According to r²SCAN, CuAu-ordered copper indium sulfide (space group P-4m2, no. 115) has a frequency of the strongest IR mode of 302 cm^-1, an infrared intensity I<sub>IR</sub> of the strongest IR-active phonon of 397 km/mol, a total IR intensity of 983 km/mol and a highest longitudinal-optic (LO) polar mode frequency of 329 cm^-1.

At the r²SCAN + SOC level, hole-type charge carriers in CuAlS<sub>2</sub>O<sub>8</sub> (space group C2/m, no. 12) (remark: The holes are so heavy that they may hop rather than move in bands, which the calculation assumes) shows a thermopower at 600 K for a doping level of 1e+18 cm⁻³ of 818 μV/K, a thermopower at 600 K for a doping level of 1e+19 cm⁻³ of 620 μV/K, a thermopower at 600 K for a doping level of 1e+20 cm⁻³ of 421 μV/K and a thermopower at 600 K for a doping level of 1e+21 cm⁻³ of 217 μV/K.

According to HSE06 + SOC, hole-type charge carriers in SnHfSrBaO<sub>6</sub> (space group F-43m, no. 216) has a thermopower at 600 K for a doping level of 1e+18 cm⁻³ of 802 μV/K, a thermopower at 600 K for a doping level of 1e+19 cm⁻³ of 604 μV/K, a thermopower at 600 K for a doping level of 1e+20 cm⁻³ of 406 μV/K and a thermopower at 600 K for a doping level of 1e+21 cm⁻³ of 209 μV/K.

According to r²SCAN and r²SCAN+rVV10, strontium indium sulfide (SrIn<sub>2</sub>S<sub>4</sub>) (space group Cccm, no. 66) has an ion-clamped dielectric constant of 5.20, an ionic contribution to the dielectric constant of 4.66, a refractive index of 2.28, a birefringence Δn of 0.295, a reflectance in the transparent region below the gap of 0.152 and an optical polarizability of 25.0 Å³ per formula unit.